YSc$_3$Cu$_4$ in P4/mmm, no. 123 by r2SCAN meta-GGA -> Y 4d partial density of states at the Fermi level per eV per Y atom 0.68, Sc 3d partial density of states at the Fermi level per eV per Sc atom 0.78, Cu 3d partial density of states at the Fermi level per eV per Cu atom 0.095
La$_3$Rh$_4$Ga$_4$ in C2/m, no. 12 by r2SCAN meta-GGA -> La 5d partial density of states at the Fermi level per eV per La atom 0.71, La 4f partial density of states at the Fermi level per eV per La atom 0.090, Rh 4d partial density of states at the Fermi level per eV per Rh atom 0.52, Ga 4s partial density of states at the Fermi level per eV per Ga atom 0.058, Ga 4p partial density of states at the Fermi level per eV per Ga atom 0.59
Ca$_2$NiPt$_4$Sb$_3$ in P$\bar{4}$m2, no. 115 by r2SCAN meta-GGA -> Ca 3d partial density of states at the Fermi level per eV per Ca atom 0.29, Ni 3d partial density of states at the Fermi level per eV per Ni atom 0.98, Pt 5d partial density of states at the Fermi level per eV per Pt atom 0.33, Sb 5s partial density of states at the Fermi level per eV per Sb atom 0.036, Sb 5p partial density of states at the Fermi level per eV per Sb atom 0.40
Ti$_6$IrSn$_2$ in P$\bar{6}$2m, no. 189 by r2SCAN meta-GGA -> Ti 3d partial density of states at the Fermi level per eV per Ti atom 0.59, Ir 5d partial density of states at the Fermi level per eV per Ir atom 0.26, Sn 5s partial density of states at the Fermi level per eV per Sn atom 0.007, Sn 5p partial density of states at the Fermi level per eV per Sn atom 0.11